Calculated properties

Nb6Ni7 in R-3m / HSE06 / computed band gap 0.0 eV
NbP2 in C2/m, (010) biaxial strain, ε = -1% / r2SCAN / lattice constant a 8.782 Å / lattice constant b 3.313 Å / lattice constant c 7.482 Å / density 5.404 g/cm³ / mean distance to the nearest neighbour 2.445 Å / shortest distance from Nb to its first shell of neighbours 2.562 Å [experiment: unstrained NbP2 (C2/m): density 5.392 g/cm³ (X-ray)]
V2MoGe6 in C222 / r2SCAN / bulk modulus 157 GPa
ordered Si0.5Ge0.5S2 in P1 / HSE06 / computed band gap 3.9 eV
HfFe4Co in F-43m / PET-OMat-S (machine-learned potential) / bulk modulus 156 GPa
ScICl in P1, (001) biaxial strain, ε = -0.75% / rev-vdW-DF2 / volume 28 Å³ per atom
Mo3Co2Cu3 in R32 / r2SCAN (remark: doubtful: a missing or small moment may come from starting with too little spin, or none) / volume 13 Å³ per atom
NaCuBrI in P3m1, in the AgCuBrI lattice / GW (G0W0@HSE06) / computed band gap 3.5 eV
Ag4NiIn3 in P2/m / PBEsol / density of states within about 0.2 eV of the Fermi level 0.332 states/eV per atom
Ti4FePd3 in P4/mmm / PBEsol / volume 14 Å³ per atom
MgAgScSe3 in Cm, in the MgAgGaSe3 lattice / rSCAN / mean electron effective mass 1.65 electron masses
LiNbIrGa in F-43m / PBEsol / volume 14 Å³ per atom
anatase TiO2 in I41/amd / GW (G0W0@PBE) / computed band gap 3.6 eV [experiment: band gap 3.2 eV (anatase)]
Ni9ZnBi2 in P4/mmm / r2SCAN / transverse speed of sound in a polycrystal 2.467 km/s / elastic Debye temperature 352.5 K
Si2H6Zn in P21/c / MS0 / computed smallest direct gap 3.385 eV
Mn2Fe3Ge in P63/mmc / PET-OMat-S (machine-learned potential) / volume 13 Å³ per atom
Co3PtNi4 in Cm / r2SCAN / net magnetic moment 1.1 μB per atom
Fe8Pt6CoPd in P-1 / HSE06 / net magnetic moment 1.9 μB per atom
Zr2GeC MAX phase in P63/mmc / LDA / volume 16 Å³ per atom
Ir3CuAl3 in R3m, (10-10) biaxial strain, ε = -2.4% / r2SCAN / computed band gap 0.0 eV
CsKVF2Br4 in I-4m2, in the CsRbVF2Br4 lattice / PBEsol / net magnetic moment 0.1 μB per atom
ordered Ge0.9Si0.1 in I-4 / HSE06 / formation energy 0.0 eV per atom
Al8Pb in I4/mmm / PET-MAD-S 1.6 (machine-learned potential) (remark: without LO-TO splitting) / highest zone-center phonon frequency 298 cm⁻¹
W4SO7 in R3 / PET-OMat-S (machine-learned potential) / bulk modulus 205 GPa
CuGaBr4 in I-4 / PBEsol / lowest optical phonon at the zone centre (negative if imaginary) 40.06 cm⁻¹ / mean electronic relative permittivity 4.122 / long-wavelength refractive index (mean over directions) 2.030
CsTlTcFCl5 in Imm2 / HISS (remark: doubtful: the run may have ended in a false, metastable or unconverged electronic or spin state) / computed band gap 0.0 eV
MoB in I41/amd / HSE06 / computed band gap 0.0 eV [experiment: band gap 0 eV (α, metallic, no gap)]
Co3GaAl2 in I4/mmm, I4/mmm order with 67% unlike pairs / WC / density of states within about 0.4 eV of the Fermi level 0.542 states/eV per atom
C6H18B3Cl6N3Ge3 in R3c / r2SCAN+D3(BJ) / density 1.953 g/cm³ / mean distance to the nearest neighbour 1.336 Å / lattice constant a 16.80 Å / lattice constant c 12.43 Å / mean distance from the Ge site to its 4 nearest neighbours 2.054 Å
FePt2Mn in Pmmm / HISS (remark: not the ground state; doubtful: the cell isn't fully relaxed) / computed band gap 0.0 eV
V2Pb in I4/mmm / RPA@r2SCAN / formation energy 0.2 eV per atom
ScSn2TaO6 in Fm-3m / BEEF-vdW / mean electron effective mass 0.28 electron masses